Simulation summary

When monoclinic BaS₁₆Zn₁₅ [No. 6] is calculated with r²SCANh, the net magnetic moment μ is 0.0 μB per atom. When rhombohedral AlPSeZn [No. 160] is calculated with HSE06 hybrid DFT, the calculated E_g^dir is 2.95 eV and the calculated band gap including spin-orbit coupling is 2.46 eV. We ran DFT (PBEsol) on cubic B₃O₆Sn [No. 205] (remark: with most of the surface rearranged) and found that its average surface energy γ_avg of the Wulff particle is 0.25 J m⁻², its area fraction of the dominant facet family in the Wulff shape is 100 %, its flatness of the equilibrium crystal habit is 1, its elongation of the equilibrium crystal habit is 1, its ECS sphericity is 0.85 and its 5 nm particle formation energy is -2.101 eV per atom. When trigonal Cu₂Se₄SiSr [No. 152] is calculated with r²SCAN+rVV10, the density is 5.06 g/cm^3, the decomposition energy (negative if stable) is 11 meV atom⁻¹ and the cohesive energy (E_coh) is 4.10 eV per atom. We ran r2SCAN meta-GGA on monoclinic Li₂WO₄·H₂O [No. 9] and found that its cell volume per atom is 12 A^3/atom. We ran r2SCAN meta-GGA on cubic La₂O₇Pt₂ [No. 227] and found that its cell volume per atom is 13 A^3/atom. We ran r2SCAN meta-GGA on cubic FPb₂₆RbSe₂₆ [No. 225] and found that its cell volume per atom is 29 A^3/atom. When a (001)-oriented monoclinic AgAu₅In₂Pd₁₀Ti₂ surface [No. 12] (slab: large) is calculated with r2SCAN meta-GGA, the r²SCAN ΔE_ads(O) is 2.55 eV, the r2SCAN E_ad(OOH) is 4.37 eV and the r²SCAN adsorption energy difference ΔE_O − ΔE_OOH is -1.83 eV.